We ran HSE06 on r2SCAN geometries on a Ga atom (bonded to 4 O; to 5 O without the defect; 2.52 Å from the defect) at an O vacancy (charge +2; the missing O was bonded to 2 In, 1 Ga and 1 Zn; nearest metals In at 2.3 Å, In at 2.5 Å, Ga at 2.5 Å, Zn at 2.5 Å and In at 3.3 Å) in a-InGaZnO (In:Ga:Zn = 1:2:1) (remark: such values missed their lab check; a learned potential made the glass) and found that its quadrupole coupling C_Q of ⁷¹Ga is 14.2 MHz. When a Ga atom (bonded to 4 O at 1.85 to 1.90 Å) (the lower in coupling of 2 such) in amorphous In-Ga mixed oxide with a molar In-to-Ga ratio of 1:1 (defect-free, melt-quenched sample 7) is calculated with r2SCAN (remark: such values missed their lab check; a learned potential made the glass), the quadrupole coupling C_Q of ⁷¹Ga is 12.6 MHz and the field-gradient asymmetry η is 0.86.